First-principles data

C13H13N3O3 [P-1]; r2SCAN+rVV10 shifted to the HSE06 gap; refractive index at 589 nm (at 41° from c): 1.57; refractive index at 589 nm (at 43° from b): 2.19; refractive index at 589 nm (at 30° from a): 3.29
CeS2Cl5 [P1]; r2SCAN+rVV10 shifted to the HSE06 gap; refractive index at 589 nm (at 42° from b): 1.76; refractive index at 589 nm (at 41° from a): 1.82; refractive index at 589 nm (at 28° from c): 2.03
rubidium cadmium chloride (Rb4Cd3Cl10) [I4/mmm]; r2SCAN+rVV10 shifted to the HSE06 gap; refractive index at 589 nm (across c): 1.74; refractive index at 589 nm (along c): 1.75
rubidium plutonium tin bromide (RbPuSn2Br8) [P-1]; r2SCAN+rVV10 shifted to the HSE06 gap; refractive index at 589 nm (nearly perpendicular to the ab plane): 1.92; refractive index at 589 nm (at 5° from b): 1.96; refractive index at 589 nm (at 27° from a): 2.00
W3MoTe2Se6 [P3m1]; r2SCAN shifted to the HSE06 gap with spin–orbit coupling; refractive index at 589 nm (across c): 4.63; refractive index at 589 nm (along c): 3.49
wollastonite (CaSiO3) [P-1]; r2SCAN shifted to the HSE06 gap; refractive index at 589 nm (at 36° from a): 1.63; refractive index at 589 nm (along b): 1.64; refractive index at 589 nm (at 43° from c): 1.64; vs experiment: refractive index = 1.61 (β, wollastonite)
NdPmO2Se [P3m1]; r2SCAN shifted to the HSE06 gap; refractive index at 589 nm (across c): 2.32; refractive index at 589 nm (along c): 2.36
Rb2CeBr2Cl4 [I4/mmm]; r2SCAN+rVV10 shifted to the HSE06 gap; refractive index at 589 nm (across c): 1.86; refractive index at 589 nm (along c): 1.94